Computed values

Sr2BeSi2O7 (space group P-421m) | G0W0 with the Bethe-Salpeter equation (from r2SCAN) | energy of the lowest-lying direct excitonic state at the G₀W₀+BSE level 7.58 eV | theoretical binding energy of the exciton associated with the optical gap 0.79 eV